First-principles data

Task: estimate the r2SCAN meta-GGA result for indium at the [1$\bar{1}$0] tilt Σ3 (111) symmetric coincidence-site-lattice grain boundary in BCC Mo (most stable site, one solute atom per 0.69 nm²).
Answer: smallest In-Mo spacing around the In solute 2.87 angstrom, net Bader charge of the In solute -0.04 e and volume of the Voronoi polyhedron around the In solute 19.0 Å3